Calculated properties

Calculations on Sn substituting for Ga in MgPd2Ga [P63/mmc] (1 in 8) with DFT (PBEsol) yield a substitution energy of 0.24 eV.

With r²SCAN+SOC, we obtain for CaMg5Ga2 [Immm] (remark: doubtful: it includes the strain energy of another functional's geometry) a formation energy of -0.21 eV per atom.

With DFT (r2SCAN), we obtain for Zn substituting for Ag in BaSr2Ag6 [P6/mmm] (1 in 18) a substitution energy of 0.06 eV.

With DFT (r2SCAN), we obtain for a (1 1 0)-oriented surface of Sc2RuZn2 [I4/mmm] (4.5 Å film) (remark: doubtful) a density of states within about 0.2 eV of the Fermi level of 0.676 states/eV per atom.

Calculations on the (100) surface of LaAg2SnGe [I4mm] (4.4 Å film) with DFT (r2SCAN) yield a mean distance to the nearest neighbour of 2.743 Å, a distance between the film's outermost nuclei of 3.397 Å and a shortest distance between two atoms of 2.586 Å.

Calculations on the (010) surface of CaPtAl [Pbcm] (7.5 Å film) with DFT (r2SCAN) yield a surface energy of 1.38 J/m².

With MACE-MPA-0 (machine-learned potential), we obtain for Hf2CrRh [P4/mmm] a volume of 17.0 Å³ per atom.

Calculations on neutral Mg on the Al site in MgY2AlN [P4/mmm] (40-atom cell) with HSE12s yield a density of states within about 0.4 eV of the Fermi level of 0.191 states/eV per atom.